First-principles data

thermal atomic layer deposition of Mo on Mo(110) from MoO<sub>2</sub>Cl<sub>2</sub> and B<sub>2</sub>H<sub>6</sub>, with MoO<sub>2</sub>Cl<sub>2</sub> dosed first, doses: 10 Pa for 2 s then 100 Pa for 10 s, with 5 s purges
functional: a mean-field microkinetic model on rev-vdW-DF2 (worse than guessing on published processes)
remark: this model missed its lab check; saturation is unsure, as dense layers rebuild the surface; no growth of Mo, with solid B favoured; that may be false, as this functional puts deposition too far uphill
net Mo atom uptake per ALD cycle at 200 °C: 0.00 atoms/nm²
net Mo atom uptake per ALD cycle at 300 °C: 0.00 atoms/nm²
net Mo atom uptake per ALD cycle at 400 °C: 0.00 atoms/nm²

thermal ALD of Mo3Si on Si-terminated Mo3Si(110) from Mo((CH3)3CN)2(N(CH3)2)2, then SiH3CH3, doses: 10 Pa for 2 s then 100 Pa for 10 s, with 5 s purges
functional: a mean-field microkinetic model on r2SCAN+rVV10//rev-vdW-DF2 (worse than guessing on published processes)
remark: this model missed its lab check; growth from the precursor alone may be false; the model has no sink for the precursor's carbon, so any that stays limits growth; saturation is unsure, as dense layers rebuild the surface; no growth of Mo3Si, with solid C favoured; that may be false, as this functional puts deposition too far uphill
net Mo atom uptake per ALD cycle at 100 °C: 0.00 atoms/nm²
net Si atom uptake per ALD cycle at 100 °C: 0.00 atoms/nm²

thermal ALD of MoSi2 on Si-terminated tetragonal MoSi2(112) from Mo(N(CH3)2)4, then Si3H8, doses: 10 Pa for 2 s then 100 Pa for 10 s, with 5 s purges
functional: a mean-field microkinetic model on r2SCAN+rVV10//rev-vdW-DF2 (worse than guessing on published processes)
remark: this model missed its lab check; growth from the precursor alone may be false; the model has no sink for the precursor's carbon, so any that stays limits growth; saturation is unsure, as dense layers rebuild the surface; no growth of MoSi2, with solid Si3N4 favoured; that may be false, as this functional puts deposition too far uphill
net Mo atom uptake per ALD cycle at 100 °C: 0.00 atoms/nm²
net Si atom uptake per ALD cycle at 100 °C: 0.00 atoms/nm²